As1 Nb1 P1 Ta1 (#44), -2.4% biaxial strain in the (100) plane by PBEsol => longest Nb bond length in the first coordination shell 2.567 Å, strain perpendicular to the (100) plane 2.189 %
Nb1 O7 Y3 (#65), at 20 GPa by r2SCAN => longest Nb bond length in the first coordination shell 1.949 Å, (V − V$_0$)/V$_0$ -9.669 %
TiNbSi2 (Immm) by PBEsol => longest Nb bond length in the first coordination shell 2.900 Å
Nb1 P2 Ta1 (#44), +0.5% uniaxial strain along [100] by PBE => longest Nb bond length in the first coordination shell 2.546 Å, mean ε$_{trans}$ -0.169 %